Simulation summary

Task: estimate the HSE06 result for ordered PbS0.2Te0.8 (space group No. 139) ((001)-plane biaxial strain: +1%).
Answer: theoretical Eg (direct) 0.790 eV